Calculated properties

Sr-åkermanite (strontium magnesium disilicate) / r2SCAN, quasi-harmonic to first order / αV/3 at room temperature (r2SCAN) 9.0 ppm/°C / mean linear CTE (300–1000 K, r2SCAN) 10.4 ppm/°C / r2SCAN Grüneisen parameter γ at room temperature 1.19 / isochoric temperature derivative of pressure at room temperature from r2SCAN 2.49 MPa/K
RbNbMoO6 (P41, no. 76) / r2SCAN, quasi-harmonic to first order / αV/3 at room temperature (r2SCAN) 4.8 ppm/°C / mean linear CTE (300–1000 K, r2SCAN) 5.4 ppm/°C / r2SCAN Grüneisen parameter γ at room temperature 0.52 / isochoric temperature derivative of pressure at room temperature from r2SCAN 1.03 MPa/K / linear thermal expansion coefficient along the a axis at room temperature (r2SCAN) 11.4 ppm/°C / axial thermal expansivity along b at room temperature from r²SCAN 11.4 ppm/°C